First-principles data

r²SCAN gives tetragonal La₂Rh₃PdGe₄ (P4̄m2, No. 115) a calculated energy band gap of 0.00 eV.